We ran r2SCAN on Rh2AgB (R3m) and found that its reflectivity (450 nm) is 47 %, its reflectivity (550 nm) is 53 %, its reflectivity (633 nm) is 59 % and its reflectivity (650 nm) is 60 %.